Calculated properties

At the SevenNet-0 (machine-learned potential) level, a CuY2Mg3(10-10) slab (P6_3/mmc) (15.2 Å thick layer) shows a surface energy γ of 0.64 J m-2.